1. InSe2 in C2/m, (11-2) surface, ending in 2 Se over In: r²SCAN+rVV10 mean in-plane tensile surface stress 0.6 N/m
2. V4BaO9 in P2/c, no. 13, (1 0 0) surface plane, half a plane of Ba termination above O: r²SCAN+U mean in-plane tensile surface stress -0.4 N/m